Computed values

* Li$_{2}$RaGeTe$_{3}$Se in Cm: PBE0-1/3 theoretical band gap 2.50 eV
* Ca5InGa2 in I4/mcm, Zn substituting for Ga, 12.5% Zn: DFT-PBEsol density of states within about 0.4 eV of the Fermi level 0.865 states/eV per atom
* HfTa$_{2}$Nb$_{2}$C$_{5}$ in C2/m, point defect $\mathrm{Hf_{Ta}}$ (q = 0), 30-atom simulation cell, with respect to the elemental phases: DFT-PBEsol formation energy -0.69 eV
* Ba3ScAlO6 in Cmcm: DFT-PBEsol energy of mixing from Ba3Al2O6 and Ba3Sc2O6 in the I4/mmm structure -15.95 meV/atom
* Fe2Co3 in R-3m, (10-11) surface, 4.2 Å film: DFT (LDA) (remark: not the ground state; doubtful: it includes the strain energy of another functional's geometry) surface energy 3.48 J/m²
* Bi2Si3O9 in P63/m: SevenNet-0 (machine-learned potential) formation energy -2.31 eV per atom
* Mg$_{4}$Ce$_{2}$PtCu in Pm: DFT-PBEsol (remark: doubtful: the average over energy may be far from the value at the Fermi level itself, and can even change the other way) density of states within about 0.4 eV of the Fermi level 2.568 states/eV per atom, spin polarisation near the Fermi level 52.99 %
* CsCeS2 in R-3m: DFT-HSE06 (remark: doubtful) theoretical widest gap near the Fermi level 2.378 eV
* Cu$_{2}$Te$_{2}$O$_{5}$Cl$_{2}$ in P$\bar{4}$, point defect $\mathrm{S_{Cl}}$, on 1 of 8 sublattice sites: DFT-r2SCAN (remark: not the ground state) lattice constant a 7.707 Å, lattice constant c 6.271 Å, mean distance from the doped site to its nearest neighbour 2.146 Å, change in volume per atom -0.481 %
* SrYCuSe3 in P21/m, (001) surface, 8.7 Å film: DFT-PBEsol theoretical band gap 1.13 eV
* Rb$_{2}$MnF$_{4}$ in C2/m, point defect $\mathrm{Ni_{Mn}}$, on 1 of 4 sublattice sites: DFT-PBEsol (remark: doubtful: it relaxed to a cell whose proportions differ from the given one's by over 8%) net spin moment of the cell 2.997 μB, largest spin moment on one atom 4.482 μB
* YZn2Ga2 in I4/mmm: PET-OMAD-S (machine-learned potential) formation energy -0.45 eV per atom
* InGa$_{5}$AlAs$_{7}$ in R3m, point defect $\mathrm{V_{Ga}}$ (q = 0) (site 2 of 5), 42 atoms/cell: AM05 largest spin moment on one atom 0.121 μB
* MgAu$_{14}$Cu in P4/mmm, point defect $\mathrm{Zn_{Au}}$ (site 4 of 5), on 1 of 28 sublattice sites: DFT-r2SCAN substitution energy -0.30 eV
* MnAl$_{3}$, (100)-cut slab, thickness ~9 Å, In replacing the outermost Al atoms: DFT (LDA) (remark: doubtful) magnetic moment 0.15 μB per atom
* V$_{5}$Mo in P$\bar{3}$m1, neutral vanadium-on-molybdenum antisite defect, 36 atoms/cell: DFT-r2SCAN density of states within about 0.4 eV of the Fermi level 1.398 states/eV per atom